Calculated properties

crystal & space group & case & experimental value & method & remark & result \\
\hline
CuInSe$_{3}$Sr & P2$_{1}$/m & - & - & r2SCAN+rVV10 & - & square root of the a-axis mean-square displacement of Sr at 298 K 0.113 angstrom; root mean square displacement (RMSD) of Sr along the crystallographic b axis at 298 K 0.095 angstrom; rms thermal displacement of Sr atoms parallel to c at 298 K 0.108 angstrom; square root of the a-axis mean-square displacement of Cu at 298 K 0.141 angstrom; root mean square displacement (RMSD) of Cu along the crystallographic b axis at 298 K 0.117 angstrom; rms thermal displacement of Cu atoms parallel to c at 298 K 0.114 angstrom \\
potassium hafnium fluoride & C2/c & - & - & r2SCAN & - & lattice vibrational free energy at 50 K 46 meV per atom; lattice vibrational free energy at 100 K 43 meV per atom; lattice vibrational free energy at 200 K 29 meV per atom; lattice vibrational free energy at 298 K 5 meV per atom; lattice vibrational free energy at 600 K -106 meV per atom; lattice vibrational free energy at 1000 K -312 meV per atom \\
MgAl2Te4 & I-4 & - & - & r2SCAN and r2SCAN+rVV10 & - & electronic dielectric constant 6.35; lattice contribution to the static dielectric constant 2.19; optical refractive index 2.52; optical anisotropy Δn 0.040; reflectance in the transparent region below the gap 0.186; electronic polarizability α$_{e}$ 34.5 Å³ per formula unit \\
Mn$_{2}$Se$_{4}$Si olivine & - & - & - & r2SCAN and PBEsol+U & - & static k value 14 \\
orthorhombic lithium indium disulfide & - & - & refractive index 2.2011 (single crystal, at 600 nm, least principal value, as-grown) & r2SCAN & - & electronic dielectric constant 4.58; lattice contribution to the static dielectric constant 2.95; optical refractive index 2.14; optical anisotropy Δn 0.043; reflectance in the transparent region below the gap 0.132; electronic polarizability α$_{e}$ 11.9 Å³ per formula unit \\
Ag$_{2}$HgS$_{3}$SeSi & Cm & mobile holes (h⁺) & - & r2SCAN+SOC & The undoped crystal's own electrons and holes change the coefficient by 10 μV/K or more up to 10¹⁸ per cm³ at 600 K and up to 10¹⁹ at 900 K, and the second set's often at heavier doping and lower temperature too. Those values, of which some even have their sign reversed, hang on the gap, and on giving electrons and holes the same relaxation time. r2SCAN usually makes a gap too narrow. HSE06 gives these bands a gap of 1.33 eV & Seebeck coefficient at 900 K and a carrier concentration of 1e+18 cm⁻³ -101 uV/K; Seebeck coefficient at 900 K and a carrier concentration of 1e+19 cm⁻³ 463 uV/K; Seebeck coefficient at 900 K and a carrier concentration of 1e+20 cm⁻³ 319 uV/K; Seebeck coefficient at 900 K and a carrier concentration of 1e+21 cm⁻³ 142 uV/K \\
Al$_{2}$AsP & I$\bar{4}$2d & at 600 K & - & r2SCAN & - & 50% quantile of the κ$_{L}$-weighted phonon frequency distribution for a 100 nm grain size 93 cm⁻¹; 90% quantile of the κ$_{L}$-weighted phonon frequency distribution for a 100 nm grain size 190 cm⁻¹ \\
ReSTe & F$\bar{4}$3m & - & - & r2SCAN & without LO-TO splitting & ω$_{max}$(Γ) 449 cm⁻¹ \\